First-principles data

Y2RuIr3 in R-3m, (11-23) surface by r2SCAN → surface energy γ 2.1 J m-2
Zn17ScLa17GeSi18 in Pmm2 by r2SCAN → modulus of elasticity in shear 61 GPa, modulus of elasticity 148 GPa
BaV2O6 in Pmc21 by r2SCAN → V/N 17 Å³/atom
CdSe3I2 in P-1 by r2SCANh → computed E_gap 2.7 eV
Ba3Mo2O7 in I4/mmm by r2SCAN → bulk elastic modulus 133 GPa
Mg11Y2 in I-43m by a learned potential, on a structure that the potential relaxed and DFT didn't → equilibrium volume V0 from ML force field relaxation only (no DFT relaxation) 24.42 Å³/atom, ΔEf with both energy and relaxation from an ML potential instead of DFT 0.005 eV atom⁻¹, MLIP energy above competing phases (MLIP-relaxed structure, no DFT relaxation) 60 meV/atom
Ga2Fe3Mn in C2/c by r2SCAN → bulk elastic modulus 136 GPa
ScBiTe3 in R3m by r2SCAN → bulk elastic modulus 23 GPa